Task: estimate the GGA-PBEsol result for the 180° domain wall on (10-10) in wurtzite CuI (the zigzag inversion boundary IDB*, at +3% biaxial strain across the polar axis) (remark: not checked against measurements; the functionals may have ended in unlike forms of the wall).
Answer: domain wall energy 37.7 mJ/m²